compound, system, method, remark, core-level Ge 2p binding-energy shift (relative to the perfect crystal) [eV]
α-Ge, "defect pair of O at an interstitial site and a substitutional Ga impurity, at the measured lattice, charge -1, atom: Ge with 1 O at 1.81 Å, 1 Ga at 2.41 Å and 2 Ge at 2.42 Å, 1.8 Å from the defect", HSE06 ΔSCF on r2SCAN geometries, such values missed their lab check; one k-point can split like atoms by about 0.3 eV; it made Ge-O's shifts about four times too small, -0.36